At the r2SCAN-D4//ωB97X-D3(BJ) level, the gas-phase dissociation GeCl4(NMe3) → GeCl3(NMe3) + Cl (remark: not checked against measurements) shows a ΔE_diss(0 K) of 3.11 eV.